Simulation summary

* Cs2Cu(SO4)2·6H2O Tutton's salt: r2SCAN formation energy -1.3 eV per atom
* Zr6Fe2Au [Immm]: r2SCAN 4d-projected electron count per Zr site in the occupied bands 3.1, occupied Zr 4d band center relative to the Fermi level -1.67 eV, 3d-projected electron count per Fe site in the occupied bands 6.9, occupied Fe 3d band center relative to the Fermi level -2.05 eV, 5d-projected electron count per Au site in the occupied bands 9.5, occupied Au 5d band center relative to the Fermi level -5.27 eV